First-principles data

adsorbate-free amorphous HfO2, tricarbonyl(trimethylenemethane)ruthenium adsorbed on a full inhibitor layer of aniline (bound by aniline → C6H6N* + H*; 1.7 per nm²), A = 1.19 nm², P = 10 Pa
functional: transition-state theory on r²SCAN+rVV10
remark: not checked against measurements; one patch of a glass that a learned potential made; with estimated vibrations
log10(equilibrium coverage) of the molecularly adsorbed species at 250 °C, as a fraction of sites and with reactions neglected: -7.0

native-oxide model for ruthenium consisting of a disordered RuO2 layer on Ru(0001) with 3.8 OH per square nanometre, tetrakis(dimethylamido)hafnium adsorbed on a full inhibitor layer of pyridine (bound by pyridine → pyridine*; 1.9 per nm²), simulation cell cross-section 1.57 nm²
functional: transition-state theory on rev-vdW-DF2//r²SCAN+rVV10
remark: not checked against measurements; its electronic state is in doubt; one patch of a glass that a learned potential made; the reference layer relaxed to a lower form; with estimated vibrations
Arrhenius Ea for molecular desorption at 250 °C: 1.12 eV
log10 k_des (k_des in s⁻¹) for desorption of the intact molecule at 150 °C: 8.8
log10 k_des (k_des in s⁻¹) for desorption of the intact molecule at 250 °C: 11.4
log10 k_des (k_des in s⁻¹) for desorption of the intact molecule at 350 °C: 13.1

amorphous SiO2 with a methylated surface, used as a model of SiOCH, having 2.8 Si-CH3 and 1.4 OH per square nanometer, dicarbonyl(cyclopentadienyl)cobalt adsorbed on a full inhibitor layer of acetic acid (bound by AcOH + OH* → C2H3O2* + H2O; 0.7 per nm²), A = 1.45 nm², P = 10 Pa
functional: transition-state theory on optB88-vdW//r²SCAN+rVV10
remark: not checked against measurements; one patch of a glass that a learned potential made; the slab may have a lower form; with estimated vibrations
log10(equilibrium coverage) of the molecularly adsorbed species at 250 °C, as a fraction of sites and with reactions neglected: -5.1

clean (0001) facet of Co, Co(CO)3(NO) adsorbed, A = 0.84 nm², P = 10 Pa
functional: transition-state theory on r²SCAN+rVV10
log10(equilibrium coverage) of the molecularly adsorbed species at 250 °C, as a fraction of sites and with reactions neglected: 0.0

amorphous MoO3 with 4.1 OH per nm² (a model of molybdenum's native oxide), carrying the product of MoOCl4 → MoOCl3* + Cl*, H2 adsorbed, A = 1.46 nm², P = 10 Pa
functional: transition-state theory on rev-vdW-DF2//r²SCAN+rVV10
remark: not checked against measurements; one patch of a glass that a learned potential made; the precursor's own reaction is doubtful
log10(equilibrium coverage) of the molecularly adsorbed species at 250 °C, as a fraction of sites and with reactions neglected: -6.7

a-Al2O3 (F coverage: 7.2 nm⁻²), reaction F* + MoCl5 → Cl* + MoFCl4 at a full inhibitor layer of aniline (bound by aniline → aniline*; 0.9 per nm²), simulation cell cross-section 1.11 nm²
functional: rev-vdW-DF2//r²SCAN+rVV10
remark: not checked against measurements; one patch of a glass that a learned potential made; the slab has a lower form
reaction energy between isolated reactants and isolated products: 0.16 eV

clean (0001) facet of Ru, tris(acetylacetonato)iridium adsorbed, A = 1.57 nm², P = 10 Pa
functional: transition-state theory on optB88-vdW//r²SCAN+rVV10
remark: not checked against measurements; crowded by its periodic images; the adsorbed molecule has a nearly broken bond
log10(equilibrium coverage) of the molecularly adsorbed species at 250 °C, as a fraction of sites and with reactions neglected: 0.0

bare NiSi(010), in the setting Pnma, whose b is the shortest axis, reaction MoO2Cl2 → MoO2Cl* + Cl*, 1.13 nm² cell
functional: r²SCAN+rVV10
remark: its electronic state is in doubt; the saddle may be that of another motion; the slab has a lower form
dTS(Mo–Cl) of the bond cleaved in the reaction: 2.42 Å
lower limit on the imaginary-mode wavenumber at the TS: 30 cm-1
ΔE_ZPE of the transition state with respect to the isolated reactants: 0.02 eV

clean (111) facet of Cu, reaction [C6H6N]* + Si(NCO)4 → NCO* + [C6H6N]Si(NCO)3 at a full inhibitor layer of aniline (bound by aniline → C6H6N* + ½ H2; 5.4 per nm²), A = 1.48 nm², P = 10 Pa
functional: transition-state theory on r²SCAN+rVV10
remark: not checked against measurements; a higher saddle may lie on the way; a surface atom is drawn up, over an unknown barrier; an unconfirmed saddle; with estimated vibrations
Arrhenius activation energy at 250 °C, relative to the adsorbed state: 2.15 eV
log10 of the pre-exponential factor for the reaction from the adsorbed state in s⁻¹ at 250 °C: 11.8
log k (base 10, k in s⁻¹) for the surface reaction from the adsorbed state at 250 °C: -8.9
log10 of the back-reaction rate constant in s⁻¹ at 250 °C: 3.8
log10 of the probability of reaction per gas-surface collision at 250 °C: -23.4

W-terminated WC(0001), bare, tricarbonyl(2,3-dimethylbutadiene)ruthenium adsorbed, simulation cell cross-section 0.88 nm²
functional: r²SCAN+rVV10
d_min(C_molecule–W_surface): 2.15 Å
d_min(O_molecule–W_surface): 2.16 Å
max. Δd/d0 of the molecule's C-O bonds on adsorption: 10 %
Bader net charge of the adsorbate: -2.71 e

bare TiN(100) surface, reaction Ru(tmm)(CO)3 → Ru(tmm)(CO)2* + CO* (Ru(tmm)(CO)3 = tricarbonyl(trimethylenemethane)ruthenium) at a full inhibitor layer of 1,2-ethanedithiol (bound by ethanedithiol → C2H5S2* + ½ H2; 3.4 per nm²), less one molecule per cell,, simulation cell cross-section 1.78 nm²
functional: rev-vdW-DF2//r²SCAN+rVV10
remark: not checked against measurements; from a constrained structure, not a true saddle; its electronic state is in doubt; the reference layer relaxed to a lower form; the top may be a constrained point on the way into the layer
transition-state level, with the zero of energy at the separated reactants: 0.56 eV
activation energy from the adsorbed state: 1.28 eV
shift of the transition-state energy by the inhibitor, inhibited less uninhibited surface, each at its best site: 0.86 eV

bare cubic TaN(100), distorted, reaction Ru(EtCp)(dmpd) → C14H19Ru* + H* (by C-H scission, on the surface's metal atoms; Ru(EtCp)(dmpd) = (2,4-dimethylpentadienyl)(ethylcyclopentadienyl)ruthenium), 1.54 nm² cell
functional: r²SCAN+rVV10
remark: a structure isn't fully relaxed; its electronic state is in doubt; other bonds change too; the ideal slab's distortion is peculiar to this cell
Bader charge of the reacting Ta atom at the transition state: 1.96 e
Bader charge of the reacting C atom at the transition state: -0.44 e
Bader charge of the reacting H atom at the transition state: -0.18 e